Q: What does transition-state theory on optB88-vdW//r2SCAN+rVV10 give for the reaction O-H* + Ru(EtCp)2 → O-Ru(EtCp)* + EtCpH (Ru(EtCp)2 = bis(ethylcyclopentadienyl)ruthenium) at a full inhibitor layer of (dimethylamino)dimethyl(3,3,3-trifluoropropyl)silane (bound by SiMe2(C2H4CF3)(NMe2) + H* → SiC5H10F3* + C2H7N; 2.1 per nm²) on amorphous SiO2 with 4.1 OH per nm² (1.45 nm² cell, gas at 10 Pa) (remark: not checked against measurements; one patch of a glass that a learned potential made; the separated products may be too high; the slab has a lower form; with estimated vibrations)?
A: The Arrhenius activation energy of desorption of the gaseous product (250 °C) is 0.98 eV and the log10 of the rate constant of desorption of the gaseous product in s⁻¹ (250 °C) is 11.1.

Q: What does transition-state theory on optB88-vdW//r2SCAN+rVV10 give for the reaction F* + Hf(MeCp)2Me(OMe) → OMe* + Hf(MeCp)2MeF (Hf(MeCp)2Me(OMe) = methoxo(methyl)bis(methylcyclopentadienyl)hafnium) on a-HfO2 surface covered with fluorine at 6.7 atoms/nm² (in-plane cell area 1.19 nm², pressure of the gas 10 Pa) (remark: not checked against measurements; one patch of a glass that a learned potential made; the slab has a lower form)?
A: The Arrhenius activation energy of desorption of the gaseous product (250 °C) is 1.15 eV and the log10 of the rate constant of desorption of the gaseous product in s⁻¹ (250 °C) is 8.2.

Q: What does transition-state theory on ωB97M-V//r2SCAN+rVV10 give for the reaction [C2H3O2]* + MoCp2H2 → H* + [C2H3O2]MoH(C5H5)2 (MoCp2H2 = bis(cyclopentadienyl)dihydridomolybdenum) at a full inhibitor layer of acetic acid (bound by AcOH + NH2* → C2H3O2* + NH3; 4.3 per nm²), less one molecule per cell, on amorphous Si3N4 with 4.3×10¹⁴ cm⁻² NH2 and 4.3×10¹⁴ cm⁻² NH (in-plane cell area 1.16 nm², pressure of the gas 10 Pa) (remark: not checked against measurements; its edge-sharing tetrahedra may be unusually reactive; one patch of a glass that a learned potential made; the slab has a lower form; with estimated vibrations)?
A: The Arrhenius activation energy of desorption of the gaseous product (250 °C) is 1.28 eV and the log10 of the rate constant of desorption of the gaseous product in s⁻¹ (250 °C) is 7.3.

Q: What does transition-state theory on r2SCAN+rVV10 give for the reaction [C2H5O]* + HfCl4 → Cl* + [C2H5O]HfCl3 at a full inhibitor layer of ethanol (bound by EtOH + OH* → C2H5O* + H2O; 3.4 per nm²) on amorphous MoO3 with 4.1 OH per nm² (a model of molybdenum's native oxide) (1.46 nm² cell, gas at 10 Pa) (remark: not checked against measurements; one patch of a glass that a learned potential made; with estimated vibrations)?
A: The Arrhenius activation energy of desorption of the gaseous product (250 °C) is 1.03 eV, the log10 of the prefactor of desorption of the gaseous product in s⁻¹ (250 °C) is 19.6 and the log10 of the rate constant of desorption of the gaseous product in s⁻¹ (250 °C) is 9.6.

Task: estimate the transition-state theory on optB88-vdW//r2SCAN+rVV10 result for the reaction C8H18O3P* + H2 → OctPO3H2 + H* at a full inhibitor layer of octylphosphonic acid (bound by OctPO3H2 → PC8H18O3* + ½ H2; 5.0 per nm²) on bare TiN(100) (1.78 nm² cell, gas at 10 Pa) (remark: r2SCAN+rVV10 missed its lab check on layers' densities and losses).
Answer: Arrhenius activation energy of desorption of the gaseous product (250 °C) 3.49 eV and log10 of the rate constant of desorption of the gaseous product in s⁻¹ (250 °C) -10.0

Task: estimate the transition-state theory on optB88-vdW//r2SCAN+rVV10 result for the reaction [C2H5S2]* + MoCl5 → Cl* + [C2H5S2]MoCl4 at a full inhibitor layer of 1,2-ethanedithiol (bound by ethanedithiol + OH* → C2H5S2* + H2O; 2.7 per nm²) on non-crystalline Al2O3 with 7.2 surface OH groups per square nanometer (in-plane cell area 1.11 nm², pressure of the gas 10 Pa) (remark: not checked against measurements; one patch of a glass that a learned potential made; the separated products may be too high; the slab has a lower form; with estimated vibrations).
Answer: Arrhenius activation energy of desorption of the gaseous product (400 °C) 1.32 eV and log10 of the rate constant of desorption of the gaseous product in s⁻¹ (400 °C) 10.0

Task: estimate the transition-state theory on HSE06-D3(BJ)//r2SCAN+rVV10 result for the reaction Ru(PhEt)(Et-chd) → Ru(PhEt)* + Et-chd (Ru(PhEt)(Et-chd) = (1-ethyl-1,4-cyclohexadiene)(ethylbenzene)ruthenium) on wurtzite CoO(0001) with 5.7 bridging OH per nm² (a model of cobalt's native oxide) (1.40 nm² cell, gas at 10 Pa) (remark: not checked against measurements).
Answer: Arrhenius activation energy of desorption of the gaseous product (250 °C) 0.70 eV and log10 of the rate constant of desorption of the gaseous product in s⁻¹ (250 °C) 10.0

Q: What does transition-state theory on rev-vdW-DF2//r2SCAN+rVV10 give for the reaction [C4H9S]* + AlEt3 → Et* + [C4H9S]AlEt2 (AlEt3 = triethylaluminium) at a full inhibitor layer of butanethiol (bound by BuSH → C4H9S* + ½ H2; 6.1 per nm²) on clean Cu(111) surface (in-plane cell area 1.48 nm², pressure of the gas 10 Pa) (remark: not checked against measurements; a surface atom is drawn up, over an unknown barrier; with estimated vibrations)?
A: The Arrhenius activation energy of desorption of the gaseous product (250 °C) is 0.67 eV and the log10 of the rate constant of desorption of the gaseous product in s⁻¹ (250 °C) is 12.0.